DFT results

formula  case  theory  remark  result
amorphous InGaZnO4  In atom (bonded to 6 O; to 5 O without the defect; 3.93 Å from the defect) at interstitial H (charge -1; as H on metal; nearest metals Ga at 1.6 Å, In at 2.1 Å, In at 2.7 Å, Zn at 3.3 Å and In at 3.4 Å)  LAK on r²SCAN geometries  such values missed their lab check, which had only other elements; a learned potential made the glass; usually not the lowest form at this charge; the sign means little, as η is near 1  C_Q (e²qQ/h) of ¹¹⁵In -228 MHz
amorphous indium gallium zinc oxide with an atomic ratio of In:Ga:Zn = 4:1:1  In atom (bonded to 5 O and 1 H; to 6 O without the defect; 2.25 Å from the defect) at an O vacancy holding one H (charge +1; as H on metal; the missing O was bonded to 3 In and 1 Zn; nearest metals In at 2.0 Å, In at 2.2 Å, Zn at 2.3 Å, In at 2.4 Å and Zn at 3.2 Å)  HSE06 on r²SCAN geometries  such values missed their lab check, which had only other elements; a learned potential made the glass; the sign means little, as η is near 1  C_Q (e²qQ/h) of ¹¹⁵In -265 MHz
amorphous indium gallium zinc oxide with an atomic ratio of In:Ga:Zn = 2:1:1  In atom (with a share of the trapped electrons; neighbours O at 2.07, 2.17 and 2.18 Å; nearest metal In at 2.97 Å; 4.15 Å from the defect) at interstitial H (charge -1; as a hydroxyl; nearest metals Zn at 2.4 Å, Zn at 2.5 Å, In at 2.6 Å, In at 2.8 Å and In at 3.0 Å)  HSE06 on r²SCAN geometries  such values missed their lab check, which had only other elements; a learned potential made the glass; metals trap two of the electrons, and in HSE06 such forms are almost never as stable as charge +1  C_Q (e²qQ/h) of ¹¹⁵In 313 MHz; quadrupolar asymmetry 0.85
a-InGaO (In:Ga = 2:1)  In atom (bonded to 6 O at 2.09 to 2.47 Å), undefected host, quenched structure no. 1  DFT-r2SCAN  such values missed their lab check, which had only other elements; a learned potential made the glass  C_Q (e²qQ/h) of ¹¹⁵In -243 MHz; quadrupolar asymmetry 0.58